amorphous SiO2 film surface with an areal OH density of 4.1/nm², reaction O-H* + Ru(EtCp)2 → O-Ru(EtCp)* + EtCpH (Ru(EtCp)2 = bis(ethylcyclopentadienyl)ruthenium) at a full inhibitor layer of methanesulfonic acid (bound by MeSO3H + OH* → CH3SO3* + H2O; 3.4 per nm²), less one molecule per cell,, cell footprint 1.45 nm² by ωB97M-V//r²SCAN+rVV10 (remark: not checked against measurements; from a constrained structure, not a true saddle; one patch of a glass that a learned potential made; the slab has a lower form) -> ΔETS (vs. separated reactants) 2.21 eV, ETS − EIS, with the adsorbed state as initial state (IS) 3.18 eV
bare Cu(111) surface, reaction Mo(cht)(CO)3 → C10H7MoO3* + H* (by C-H scission; Mo(cht)(CO)3 = tricarbonyl(cycloheptatriene)molybdenum), cell footprint 0.88 nm² by optB88-vdW//r²SCAN+rVV10 (remark: r2SCAN+rVV10 missed its lab check on barriers; crowded by its periodic images) -> ΔETS (vs. separated reactants) -0.03 eV
bare W(110) surface, reaction [S]* + Ru(tmm)(CO)3 → [S]Ru(tmm)(CO)2* + CO (Ru(tmm)(CO)3 = tricarbonyl(trimethylenemethane)ruthenium) at a full inhibitor layer of butanethiol (bound by BuSH → C4H9* + S* + ½ H2; 2.7 per nm²), cell footprint 1.48 nm² by r²SCAN+rVV10 (remark: not checked against measurements; from a constrained structure, not a true saddle) -> ΔETS (vs. separated reactants) 0.61 eV, ETS − EIS, with the adsorbed state as initial state (IS) 1.21 eV
amorphous Al3O3N network, reaction Al-O + H2O → Al-OH + H-O of one molecule with one Al-O bond, for a single 1.85 Å bond selected for its low transition-state energy, attacked Al coordinated by 4 O and 1 N, leaving O by 3 Al at 132° and 139° to that bond by r²SCAN on r²SCAN+rVV10 geometries (remark: barely checked against measurements; a learned potential made the glass; other bonds change too; probably about 0.2 eV too low, to judge by coupled cluster on molecules; the search is unsure in glasses with a metal; a higher saddle may lie on the way) -> relative TS energy ΔETS (w.r.t. the gas-phase reactant and guest-free glass) 0.27 eV